Calculated properties

Calculations on the (100) surface of CsCrP2O7 (P21/c) (ending in O over O) with r²SCAN+U yield a Δz of surface O (positive away from the slab center) of -0.27 angstrom.

Calculations on the monoclinic Gd3CoNi(001) surface (No. 12) (top layer Gd, then Gd and Co) with r2SCAN yield a Δz of surface Gd (positive away from the slab center) of -0.21 angstrom.

Calculations on the trigonal ordered Mg0.5Cd0.5Te(11-20) surface (No. 156) (top layer MgCdTe2, then MgCdTe2) with r²SCAN+rVV10 yield a Δz of surface Mg (positive away from the slab center) of -0.58 angstrom and a Δz of surface Cd (positive away from the slab center) of -0.58 angstrom.

Calculations on the (010) surface of Mn5Co (Cmmm) (ending in 2 Mn over MnCo) with r2SCAN yield a Δz of surface Mn (positive away from the slab center) of 0.01 angstrom.

With r2SCAN, we obtain for the trigonal ordered Ge0.25Si0.75O2(10-10) surface (No. 154) (top layer a half-occupied layer of Si, then 2 O) a Δz of surface Si (positive away from the slab center) of -1.39 angstrom.

Calculations on the (100) surface of Ba3Si4 (P42/mnm) (ending in half a plane of Ba over Si) with r2SCAN (remark: The ionisation energy lies outside the usual range, so it may be wrong) yield a Δz of surface Ba (positive away from the slab center) of -0.24 angstrom.

Calculations on the hexagonal ZnTe(10-10) surface (No. 186) (top layer ZnTe, then ZnTe) with r²SCAN+rVV10 yield a Δz of surface Zn (positive away from the slab center) of -0.63 angstrom and a Δz of surface Te (positive away from the slab center) of 0.21 angstrom.

With r2SCAN, we obtain for the cubic Ti3W(111) surface (No. 225) (top layer a half-occupied layer of Ti, then Ti and W) a Δz of surface Ti (positive away from the slab center) of -0.34 angstrom.

Calculations on the orthorhombic CsCuS4(010) surface (No. 19) (top layer S, then CuS) with r²SCAN+rVV10 yield a Δz of surface S (positive away from the slab center) of -0.12 angstrom.

Calculations on the orthorhombic Sc3PtSi3(101) surface (No. 62) (top layer Pt, then Si and Sc) with r2SCAN yield a Δz of surface Pt (positive away from the slab center) of -0.62 angstrom.

Calculations on the tetragonal Nb5Si3(100) surface (No. 140) (top layer Nb, then Si) with r2SCAN yield a Δz of surface Nb (positive away from the slab center) of -0.16 angstrom.

Calculations on the (101) surface of YbSb2S4 (Pnma) (ending in S over Sb) with r2SCAN yield a Δz of surface S (positive away from the slab center) of 0.31 angstrom.

Calculations on the orthorhombic WMo2(001) surface (No. 69) (top layer Mo, then W) with r2SCAN yield a Δz of surface Mo (positive away from the slab center) of -0.09 angstrom.

Calculations on the orthorhombic Eu3Pd4As4(112) surface (No. 47) (top layer As, then As and EuPd) with r2SCAN yield a Δz of surface As (positive away from the slab center) of -0.15 angstrom.

With r2SCAN, we obtain for the A15 Cr(111) surface (top layer a half-occupied layer of Cr, then Cr) a Δz of surface Cr (positive away from the slab center) of -0.20 angstrom.

With r2SCAN, we obtain for the (010) surface of Y3CoSi3 (C2/m) (ending in Y3CoSi3 over Y3CoSi3) a Δz of surface Si (positive away from the slab center) of -0.03 angstrom and a Δz of surface Co (positive away from the slab center) of -0.24 angstrom.

Calculations on the orthorhombic MnIr6Al5(010) surface (No. 65) (top layer Ir2Al2, then MnIr2Al) with r2SCAN yield a Δz of surface Al (positive away from the slab center) of 0.10 angstrom and a Δz of surface Ir (positive away from the slab center) of -0.11 angstrom.

With r2SCAN, we obtain for the tetragonal Ca4Pt3Au(001) surface (No. 123) (top layer a half-occupied layer of PtAu, then 2 Ca) a Δz of surface Pt (positive away from the slab center) of -0.39 angstrom and a Δz of surface Au (positive away from the slab center) of -0.09 angstrom.

Calculations on the (11-20) surface of CuCrO2 (R-3m) (ending in CuCrO2 over CuCrO2) with r²SCAN+U yield a Δz of surface Cu (positive away from the slab center) of -0.18 angstrom, a Δz of surface Cr (positive away from the slab center) of -0.15 angstrom and a Δz of surface O (positive away from the slab center) of -0.04 angstrom.

Calculations on the C40 TaSi2(0001) surface (top layer TaSi2, then TaSi2) with r2SCAN yield a Δz of surface Ta (positive away from the slab center) of -0.08 angstrom and a Δz of surface Si (positive away from the slab center) of 0.10 angstrom.

Calculations on the theta-CuGa2(101) surface (top layer Ga, then Cu) with r2SCAN yield a Δz of surface Ga (positive away from the slab center) of -0.28 angstrom.

With r2SCAN, we obtain for the pyrite-type CuTe2(110) surface (top layer a half-occupied layer of Te, then CuTe, Te and CuTe) a Δz of surface Te (positive away from the slab center) of 0.03 angstrom.

Calculations on the tetragonal LaNiRhSbP(100) surface (No. 129) (top layer LaNiRhSbP, then LaNiRhSbP) with r2SCAN yield a Δz of surface La (positive away from the slab center) of -0.16 angstrom, a Δz of surface Ni (positive away from the slab center) of -0.41 angstrom, a Δz of surface Rh (positive away from the slab center) of -0.05 angstrom, a Δz of surface Sb (positive away from the slab center) of 0.21 angstrom and a Δz of surface P (positive away from the slab center) of 0.14 angstrom.

Calculations on the orthorhombic La3Ni(010) surface (No. 62) (top layer La, then LaNi) with r2SCAN yield a Δz of surface La (positive away from the slab center) of -0.15 angstrom.